DFT results

When Vac<sub>C</sub><sup>×</sup> in BeTiCTe (R3m) (supercell of 28 atoms) is calculated with GGA-PBEsol, the mean outward displacement of first-shell atoms from the defect site is 0.722 Å and the maximum host-atom displacement Δr<sub>max</sub> is 0.952 Å. We ran r²SCAN on Ti<sub>Hf</sub><sup>×</sup> in Hf<sub>3</sub>TiN<sub>4</sub> (Pm-3m) (supercell of 32 atoms) and found that its mean outward displacement of first-shell atoms from the defect site is -0.008 Å and its maximum host-atom displacement Δr<sub>max</sub> is 0.051 Å. We ran r²SCAN on Vac<sub>Li</sub><sup>×</sup> in BaLiAgGeSe<sub>4</sub> (I-4) (supercell of 32 atoms) and found that its mean outward displacement of first-shell atoms from the defect site is 0.033 Å and its maximum host-atom displacement Δr<sub>max</sub> is 0.286 Å. When a neutral Pb vacancy in Ta6SnPb (Pm-3) (32-atom cell) is calculated with GGA-PBEsol, the mean outward displacement of first-shell atoms from the defect site is -0.119 Å and the maximum host-atom displacement Δr<sub>max</sub> is 0.133 Å. We ran GGA-PBEsol on a neutral Al vacancy (site 1 of 3) in TiAl2 (Cmmm) (36-atom cell) and found that its mean outward displacement of first-shell atoms from the defect site is -0.020 Å and its maximum host-atom displacement Δr<sub>max</sub> is 0.084 Å. When Vac<sub>Si</sub><sup>×</sup> (site 2 of 2) in HfZrSi<sub>2</sub>O<sub>8</sub> (I-4m2) (supercell of 36 atoms) is calculated with GGA-PBEsol, the mean outward displacement of first-shell atoms from the defect site is 0.050 Å and the maximum host-atom displacement Δr<sub>max</sub> is 0.081 Å. When Vac<sub>F</sub><sup>×</sup> (next to 1 Mn and 2 Ni) in MnNiF<sub>4</sub> (Cmmm) (supercell of 24 atoms) is calculated with GGA-PBEsol, the mean outward displacement of first-shell atoms from the defect site is 0.004 Å and the maximum host-atom displacement Δr<sub>max</sub> is 0.102 Å. When Vac<sub>O</sub><sup>×</sup> (site 2 of 2) in h-barium titanium oxide (supercell of 30 atoms) is calculated with GGA-PBE, the mean outward displacement of first-shell atoms from the defect site is 0.137 Å and the maximum host-atom displacement Δr<sub>max</sub> is 0.166 Å. When Vac<sub>S</sub><sup>×</sup> in Ga<sub>2</sub>SeS (R3m) (supercell of 52 atoms) is calculated with PBE+D3(BJ), the mean outward displacement of first-shell atoms from the defect site is -0.259 Å and the maximum host-atom displacement Δr<sub>max</sub> is 0.294 Å. We ran GGA-PBE on Vac<sub>N</sub><sup>×</sup> (next to 4 Nb and 2 Ti) in Ti<sub>2</sub>NbN<sub>3</sub> (I4/mmm) (supercell of 30 atoms) and found that its mean outward displacement of first-shell atoms from the defect site is -0.064 Å and its maximum host-atom displacement Δr<sub>max</sub> is 0.093 Å. We ran r²SCAN on Vac<sub>N</sub><sup>×</sup> (next to 3 Mg and 1 Sn) in magnesium tin nitride (R3m) (supercell of 28 atoms) and found that its mean outward displacement of first-shell atoms from the defect site is 0.140 Å and its maximum host-atom displacement Δr<sub>max</sub> is 0.260 Å. We ran GGA-PBE on a neutral Ni-on-Si antisite (6-fold site) in PdNiSi2 (P21/m) (32-atom cell) and found that its mean outward displacement of first-shell atoms from the defect site is 0.125 Å and its maximum host-atom displacement Δr<sub>max</sub> is 0.236 Å. We ran LDA on Vac<sub>O</sub><sup>×</sup> (next to 1 Ga and 3 Sc) in ScZnGaO<sub>4</sub> (R3m) (supercell of 28 atoms) and found that its mean outward displacement of first-shell atoms from the defect site is -0.134 Å and its maximum host-atom displacement Δr<sub>max</sub> is 0.942 Å. When Vac<sub>F</sub><sup>×</sup> in cubic aluminum trifluoride (supercell of 32 atoms) is calculated with GGA-PBE, the mean outward displacement of first-shell atoms from the defect site is -0.023 Å and the maximum host-atom displacement Δr<sub>max</sub> is 0.034 Å. We ran rev-vdW-DF2 on Vac<sub>Mo</sub><sup>×</sup> (next to 6 Se) in MoSSe (P-6m2) (supercell of 24 atoms) and found that its mean outward displacement of first-shell atoms from the defect site is -0.080 Å and its maximum host-atom displacement Δr<sub>max</sub> is 0.081 Å. When Vac<sub>O</sub><sup>×</sup> (next to 1 Mg and 3 Zn) in MgCdZn<sub>2</sub>O<sub>4</sub> (P3m1) (supercell of 32 atoms) is calculated with GGA-PBEsol, the mean outward displacement of first-shell atoms from the defect site is -0.049 Å and the maximum host-atom displacement Δr<sub>max</sub> is 0.074 Å.